Q: What does PW91 give for a (010) film of cobalt nickel silicide (CoNiSi2) (roughly 12 angstroms thick, using the ordered phase's crystallographic axes)?
A: The density of states within about 0.2 eV of the Fermi level is 0.476 states/eV per atom.

Q: What does GGA-PBEsol give for a (110) slab of chalcopyrite GaCuSe2 (d_slab = 5.9 Å)?
A: The ionization potential is 5.32 eV.